DFT results

At the optB88-vdW//rev-vdW-DF2 level, adsorbed MoI4 on Si-terminated Mo3Si(110) carrying 5.9 pre-adsorbed I per nm² (lateral cell area: 1.35 nm²) (remark: the same calculation in rev-vdW-DF2 missed its lab check on clean surfaces; it may split as it lands; it binds differently on the clean surface) shows a change in adsorption energy from the clean surface (positive if weaker) of 3.25 eV.

According to RPBE//rev-vdW-DF2, chd adsorbed on Rh(111) precovered with 2.5 Me-amd per nm² (1.57 nm² cell, Me-amd: N,N'-dimethylacetamidinate, chd: 1,3-cyclohexadiene) (remark: the same calculation in rev-vdW-DF2 missed its lab check on clean surfaces; the clean surface's cell may differ in width) has a change in adsorption energy from the clean surface (positive if weaker) of 1.97 eV.

At the RPBE//rev-vdW-DF2 level, SiH3SiH2 adsorbed on F-precovered Mo(321) with 10.8 F atoms per nm² (lateral cell area: 1.11 nm²) (remark: the same calculation in rev-vdW-DF2 missed its lab check on clean surfaces; an adsorbed state may be short-lived; an adsorbate has partly split) shows a change in adsorption energy from the clean surface (positive if weaker) of 2.64 eV.

According to rev-vdW-DF2, COOH adsorbed on Ru(0001) precovered with 0.6 cymene per nm² (1.59 nm² cell, cymene: p-cymene) (remark: this method missed its lab check on clean surfaces; the clean surface's cell may differ in width) has a change in adsorption energy from the clean surface (positive if weaker) of -0.13 eV.

At the optB88-vdW//rev-vdW-DF2 level, Sc(N(CH3)2)3 adsorbed on Al/Sc-terminated Al3Sc(111) precovered with 6.9 CH3 per nm² (2.03 nm² cell) (remark: the same calculation in rev-vdW-DF2 missed its lab check on clean surfaces; it binds differently on the clean surface) shows a change in adsorption energy from the clean surface (positive if weaker) of 1.44 eV.

According to optB88-vdW//rev-vdW-DF2, CH2OH* on Ir(111) with C5H5 preadsorbed at 1.9 nm⁻² (lateral cell area: 1.61 nm²) (remark: the same calculation in rev-vdW-DF2 missed its lab check on clean surfaces; the layer has a lower arrangement that the search missed; the clean surface's cell may differ in width) has a change in adsorption energy from the clean surface (positive if weaker) of 0.14 eV.

At the r2SCAN+rVV10//rev-vdW-DF2 level, SiH3SiH2SiH2 on CoSi(100), Co/Si-terminated, precovered with EtCp at 1.9 nm⁻² (lateral cell area: 1.56 nm²) (remark: the same calculation in rev-vdW-DF2 missed its lab check on clean surfaces; an adsorbate has partly split; an adsorbed state may be short-lived; the clean surface was searched harder than the layer; the slab's lower magnetic state isn't used; the clean surface's cell may differ in width) shows a change in adsorption energy from the clean surface (positive if weaker) of 0.38 eV.

At the r2SCAN+rVV10//rev-vdW-DF2 level, Co(CO)3(NO) adsorbed on Al/Co-terminated CoAl(110) precovered with 4.4 H per nm² (0.91 nm² cell) (remark: the same calculation in rev-vdW-DF2 missed its lab check on clean surfaces; an adsorbed state may be short-lived; the slab's lower magnetic state isn't used) shows a change in adsorption energy from the clean surface (positive if weaker) of -0.22 eV.

At the optB88-vdW//rev-vdW-DF2 level, SiH3SiHSiH3 adsorbed on Si-terminated MnP-type RhSi(011) (axes b < a < c) precovered with 8.8 Cl per nm² (lateral cell area: 1.58 nm²) (remark: the same calculation in rev-vdW-DF2 missed its lab check on clean surfaces; an adsorbed state may be short-lived; an adsorbate has partly split) shows a change in adsorption energy from the clean surface (positive if weaker) of 0.33 eV.

At the RPBE//rev-vdW-DF2 level, Ni(CH2CHCH2)2 on Ni/Si-terminated NiSi(111) with 1.7 preadsorbed CH2CHCH2 per nm² (lateral cell area: 1.16 nm²) (remark: the same calculation in rev-vdW-DF2 missed its lab check on clean surfaces; the layer rearranges into a higher form than its reference, and a lower one may exist; it binds differently on the clean surface) shows a change in adsorption energy from the clean surface (positive if weaker) of 1.39 eV.

At the rev-vdW-DF2 level, Ni(CO)4/CH3-covered δ-Ni2Si(100) (b < a < c, Ni-terminated, 5.7 CH3/nm²) (lateral cell area: 1.05 nm²) (remark: this method missed its lab check on clean surfaces; the layer rearranges into a higher form than its reference, and a lower one may exist; it may split as it lands; an adsorbed state may be short-lived) shows a change in adsorption energy from the clean surface (positive if weaker) of 0.67 eV.

According to optB88-vdW//rev-vdW-DF2, SiH3SiHSiH3 adsorbed on the CH3-precovered Si-terminated TaSi2(10-12) surface (7.9 CH3/nm²) (lateral cell area: 1.53 nm²) (remark: the same calculation in rev-vdW-DF2 missed its lab check on clean surfaces; the surface itself rearranges; the layer rearranges into a higher form than its reference, and a lower one may exist; an adsorbed state may be short-lived; an adsorbate has partly split; the layer has a lower arrangement that the search missed) has a change in adsorption energy from the clean surface (positive if weaker) of 1.35 eV.

According to RPBE//rev-vdW-DF2, Si3H8 adsorbed on Si-terminated tetragonal MoSi2(112) precovered with 2.4 (CH3)3CN per nm² (lateral cell area: 1.65 nm²) (remark: the same calculation in rev-vdW-DF2 missed its lab check on clean surfaces; the clean surface's cell may differ in width) has a change in adsorption energy from the clean surface (positive if weaker) of -0.01 eV.

According to RPBE//rev-vdW-DF2, SiH2Cl2 adsorbed on Si-terminated PtSi(011) (axes b < a < c) with 17.7 Pt per nm² adsorbed beforehand (lateral cell area: 1.58 nm²) (remark: the same calculation in rev-vdW-DF2 missed its lab check on clean surfaces; an adsorbed state may be short-lived; it may split as it lands; it binds differently on the clean surface) has a change in adsorption energy from the clean surface (positive if weaker) of 0.07 eV.

At the RPBE//rev-vdW-DF2 level, Co(Me-amd)2 adsorbed on Si-terminated CoSi2(111) precovered with 8.1 Cl per nm² (1.49 nm² cell, Me-amd: N,N'-dimethylacetamidinate) (remark: the same calculation in rev-vdW-DF2 missed its lab check on clean surfaces; the surface itself rearranges; includes a transfer of charge that depends on the cell, and is probably overstated; it binds differently on the clean surface) shows a change in adsorption energy from the clean surface (positive if weaker) of 1.27 eV.